HSE12+SOC run on niobyl arsenate (100) surface (P4/n, #85), 9.9-Å-thick slab finished: computed direct band gap = 4.535 eV